Relaxed structures from a DFT study of EtOH adsorbed on bare Si(111), with adatoms and rest atoms (2×2)

They can include metastable forms and reference structures, such as a clean host or a free molecule. Learned potentials proposed many of the starting structures, and made any amorphous part.

A slab (C2H18OSi75), relaxed in r2SCAN+rVV10 with the first 36 atoms held:
96
Lattice="13.3149 0 0 -6.6574 11.531 0 0 0 31" pbc="T T F"
H 2.221 0.004 5
H 8.894 0.004 5.002
H 5.543 1.939 5.002
H 12.199 1.91 5.002
H 2.236 3.848 5.002
H 8.879 3.847 5
H -1.115 5.782 5.002
H 5.541 5.754 5.002
H -4.421 7.691 5.002
H 2.221 7.691 5
H -1.116 9.598 5.002
H 5.543 9.626 5.002
Si 2.219 0 6.497
Si 8.877 0 6.497
Si -1.11 1.922 6.497
Si 5.548 1.922 6.497
Si 2.219 3.844 6.497
Si 8.877 3.844 6.497
Si -1.11 5.766 6.497
Si 5.548 5.766 6.497
Si -4.438 7.687 6.497
Si 2.219 7.687 6.497
Si -1.11 9.609 6.497
Si 5.548 9.609 6.497
Si 0 0 7.282
Si 6.657 0 7.282
Si 3.329 1.922 7.282
Si 9.986 1.922 7.282
Si 0 3.844 7.282
Si 6.657 3.844 7.282
Si -3.329 5.766 7.282
Si 3.329 5.766 7.282
Si 0 7.687 7.282
Si 6.657 7.687 7.282
Si -3.329 9.609 7.282
Si 3.329 9.609 7.282
Si 3.297 1.859 9.629
Si 9.955 1.986 9.629
Si 6.73 3.85 9.63
Si 9.953 5.71 9.616
Si 3.292 5.828 9.628
Si 0.064 7.689 9.616
Si 3.291 9.549 9.629
Si -3.363 9.67 9.615
Si -6.584 11.527 9.631
Si 6.658 0.001 9.669
Si 0.002 3.845 9.668
Si 6.658 7.689 9.672
Si 11.096 0 10.067
Si 4.438 3.845 10.068
Si -2.224 7.691 10.052
Si 1.103 1.935 10.517
Si 7.761 1.911 10.516
Si -2.203 3.849 10.517
Si 1.1 5.757 10.514
Si 7.765 5.785 10.523
Si 4.452 7.688 10.523
Si 1.099 9.62 10.515
Si 7.766 9.593 10.526
Si -2.203 11.527 10.521
Si 11.103 0.002 12.339
Si 4.446 3.849 12.339
Si -2.214 7.691 12.284
Si 1.186 1.8 12.923
Si 7.838 2.041 12.923
Si 10.961 3.858 12.919
Si 7.851 5.656 12.931
Si 1.171 5.889 12.917
Si 4.297 7.69 12.934
Si 1.171 9.486 12.918
Si -5.464 9.722 12.936
Si -2.356 11.519 12.926
Si 12.154 1.838 13.448
Si 5.493 2.009 13.449
Si 2.327 3.849 13.447
Si 2.328 11.526 13.448
Si 5.503 5.675 13.456
Si -1.177 5.895 13.458
Si -4.279 7.687 13.479
Si -1.176 9.483 13.47
Si 5.503 9.703 13.456
Si 2.224 0.002 14.034
Si 8.881 3.842 14.022
Si 2.208 7.687 14.03
Si 11.098 0.004 14.733
Si 4.44 3.842 14.734
Si -2.181 7.681 14.75
H -3.022 5.326 16.481
H -0.594 5.922 16.671
O -1.716 7.682 16.695
H -0.964 8.293 16.75
C -1.341 6.389 17.316
C -2.584 5.56 17.454
H -2.326 4.613 17.93
H -3.329 6.067 18.067
H -0.896 6.642 18.278

A slab (C2H18OSi75), relaxed in r2SCAN+rVV10 with the first 36 atoms held:
96
Lattice="13.3149 0 0 -6.6574 11.531 0 0 0 31" pbc="T T F"
H 2.221 0.004 5
H 8.894 0.004 5.002
H 5.543 1.939 5.002
H 12.199 1.91 5.002
H 2.236 3.848 5.002
H 8.879 3.847 5
H -1.115 5.782 5.002
H 5.541 5.754 5.002
H -4.421 7.691 5.002
H 2.221 7.691 5
H -1.116 9.598 5.002
H 5.543 9.626 5.002
Si 2.219 0 6.497
Si 8.877 0 6.497
Si -1.11 1.922 6.497
Si 5.548 1.922 6.497
Si 2.219 3.844 6.497
Si 8.877 3.844 6.497
Si -1.11 5.766 6.497
Si 5.548 5.766 6.497
Si -4.438 7.687 6.497
Si 2.219 7.687 6.497
Si -1.11 9.609 6.497
Si 5.548 9.609 6.497
Si 0 0 7.282
Si 6.657 0 7.282
Si 3.329 1.922 7.282
Si 9.986 1.922 7.282
Si 0 3.844 7.282
Si 6.657 3.844 7.282
Si -3.329 5.766 7.282
Si 3.329 5.766 7.282
Si 0 7.687 7.282
Si 6.657 7.687 7.282
Si -3.329 9.609 7.282
Si 3.329 9.609 7.282
Si 0.073 0.004 9.629
Si 3.298 1.869 9.616
Si 9.949 1.983 9.629
Si 6.725 3.846 9.616
Si 9.946 5.707 9.63
Si 3.296 5.827 9.615
Si 0.072 7.685 9.629
Si 3.298 9.545 9.63
Si -3.362 9.674 9.629
Si 6.658 0.001 9.668
Si 0.002 3.846 9.669
Si 6.658 7.69 9.672
Si 11.096 0.001 10.067
Si 4.44 3.85 10.051
Si -2.219 7.689 10.068
Si 4.453 0.006 10.515
Si 1.107 1.938 10.515
Si 7.756 1.913 10.517
Si -2.204 3.845 10.516
Si 1.108 5.751 10.521
Si 7.753 5.778 10.523
Si 4.456 7.682 10.526
Si 1.103 9.623 10.516
Si 7.762 9.6 10.523
Si 11.101 0.001 12.339
Si 4.44 3.845 12.283
Si -2.218 7.691 12.339
Si 4.305 0.015 12.918
Si 1.191 1.811 12.918
Si 7.826 2.047 12.919
Si 10.96 3.847 12.922
Si 7.826 5.642 12.931
Si 1.193 5.881 12.926
Si 4.301 7.676 12.935
Si 1.184 9.488 12.922
Si -5.475 9.734 12.934
Si 8.982 0.006 13.447
Si 12.161 1.831 13.449
Si -1.154 5.861 13.45
Si -1.163 9.524 13.448
Si 5.474 2.05 13.462
Si 2.367 3.841 13.469
Si 5.472 5.633 13.478
Si -4.331 7.684 13.456
Si 5.493 9.699 13.456
Si 2.229 0.013 14.03
Si 8.879 3.841 14.022
Si 2.219 7.687 14.034
Si 11.095 0.004 14.733
Si 4.427 3.816 14.749
Si -2.214 7.689 14.734
H 6.886 3.676 16.529
H 5.366 1.701 16.741
H 3.334 2.983 16.738
O 4.194 3.428 16.693
C 5.219 2.589 17.36
C 6.47 3.405 17.502
H 7.223 2.812 18.022
H 6.282 4.312 18.077
H 4.79 2.306 18.321

A slab (C2H18OSi75), relaxed in r2SCAN+rVV10 with the first 36 atoms held:
96
Lattice="13.3149 0 0 -6.6574 11.531 0 0 0 31" pbc="T T F"
H 2.221 0.004 5
H 8.894 0.004 5.002
H 5.543 1.939 5.002
H 12.199 1.91 5.002
H 2.236 3.848 5.002
H 8.879 3.847 5
H -1.115 5.782 5.002
H 5.541 5.754 5.002
H -4.421 7.691 5.002
H 2.221 7.691 5
H -1.116 9.598 5.002
H 5.543 9.626 5.002
Si 2.219 0 6.497
Si 8.877 0 6.497
Si -1.11 1.922 6.497
Si 5.548 1.922 6.497
Si 2.219 3.844 6.497
Si 8.877 3.844 6.497
Si -1.11 5.766 6.497
Si 5.548 5.766 6.497
Si -4.438 7.687 6.497
Si 2.219 7.687 6.497
Si -1.11 9.609 6.497
Si 5.548 9.609 6.497
Si 0 0 7.282
Si 6.657 0 7.282
Si 3.329 1.922 7.282
Si 9.986 1.922 7.282
Si 0 3.844 7.282
Si 6.657 3.844 7.282
Si -3.329 5.766 7.282
Si 3.329 5.766 7.282
Si 0 7.687 7.282
Si 6.657 7.687 7.282
Si -3.329 9.609 7.282
Si 3.329 9.609 7.282
Si 0.07 0.002 9.627
Si 3.292 1.866 9.621
Si 9.951 1.986 9.627
Si 6.729 3.846 9.626
Si 9.953 5.709 9.627
Si 3.295 5.829 9.626
Si 0.071 7.69 9.626
Si 3.292 9.55 9.628
Si -3.365 9.671 9.621
Si 6.661 0.003 9.664
Si 0.001 3.846 9.669
Si 6.659 7.689 9.669
Si 11.095 0.002 10.067
Si 4.439 3.845 10.064
Si -2.218 7.693 10.068
Si 4.453 0.004 10.494
Si 1.102 1.935 10.519
Si 7.759 1.911 10.52
Si -2.203 3.847 10.52
Si 1.103 5.755 10.518
Si 7.761 5.78 10.519
Si 4.455 7.689 10.519
Si 1.1 9.624 10.52
Si 7.761 9.599 10.518
Si 11.103 0.005 12.336
Si 4.451 3.852 12.331
Si -2.202 7.687 12.335
Si 4.31 0.004 12.881
Si 1.188 1.806 12.925
Si 7.839 2.045 12.927
Si 10.955 3.847 12.924
Si 7.844 5.643 12.923
Si 1.183 5.891 12.922
Si 4.299 7.691 12.923
Si 1.178 9.493 12.925
Si -5.469 9.726 12.923
Si 5.497 2.011 13.447
Si 2.337 3.85 13.448
Si 5.498 5.675 13.449
Si -1.161 5.861 13.448
Si -4.318 7.683 13.446
Si 8.988 0.002 13.451
Si 12.156 1.832 13.452
Si -1.163 9.536 13.464
Si 5.499 9.705 13.45
Si 2.243 0.001 14.01
Si 8.879 3.843 14.034
Si 2.22 7.692 14.029
Si 11.097 0.001 14.733
Si 4.445 3.834 14.728
Si -2.212 7.701 14.731
H -2.183 11.421 15.875
O -1.217 11.36 15.886
H 1.018 9.954 16.166
H 7.808 -0.001 16.971
C 0.694 10.54 17.03
H -1.272 9.661 17.083
C -0.808 10.657 17.062
H 1.059 10.041 17.929
H -1.14 11.202 17.954
